{"compound": "gaseous MoO2(acac)", "system": "name: (acetylacetonato)dioxomolybdenum", "method": "PBE0-D3(BJ)//ωB97X-D3(BJ)", "remark": "not checked against measurements; a ground state's spin is unsure", "EA_ad [eV]": 1.45, "anion vertical detachment energy [eV]": 1.73}
{"compound": "amorphous Si3N4 with 4.3 NH2 and 4.3 NH per nm²", "system": "H2 adsorbed on a full inhibitor layer of methanesulfonic acid (bound by MeSO3H + NH2* → CH3SO3* + NH3; 3.4 per nm²), 1.16 nm² cell", "method": "transition-state theory on r²SCAN+rVV10", "remark": "this method missed its lab check on layers' densities and losses; one patch of a glass that a learned potential made; the slab has a lower form", "log10 of the prefactor of molecular desorption in s⁻¹ at 250 °C": 12.6, "decadic logarithm of the molecular desorption rate constant in s⁻¹ at 250 °C": 13.0, "decadic logarithm of the molecular desorption rate constant in s⁻¹ at 350 °C": 12.9, "decadic logarithm of the molecular desorption rate constant in s⁻¹ at 450 °C": 12.8}
{"compound": "amorphous indium gallium zinc oxide with an atomic ratio of In:Ga:Zn = 5:1:3", "system": "nearest metal to an H on metal at an O vacancy holding two H (charge 0)", "method": "HSE06 ΔSCF on r²SCAN geometries", "remark": "not checked against measurements; a learned potential made the glass; some sites include a lasting rearrangement of the glass", "mean shift in In 3d core-electron binding energy (ΔCEBE) across 6 sites where the atom is indium, measured from that element's average in the defect-free film [eV]": 0.11, "ΔEB(In 3d) relative to the In average in the defect-free film (minimum of 6 In sites) [eV]": -0.64, "maximum ΔEB(In 3d) over 6 In-occupied sites, referenced to the mean for In in the defect-free film [eV]": 0.64, "1-standard-deviation spread of the In 3d XPS chemical shift over the 6 sites at which that atom is indium [eV]": 0.43}
{"compound": "gas-phase dissociative ionization e⁻ + AsHMe2 → AsHMe⁺ + CH3 + 2 e⁻", "method": "CCSD(T)//ωB97X-D3(BJ)", "remark": "not checked against measurements", "thermodynamic threshold energy at 0 K [eV]": 11.18}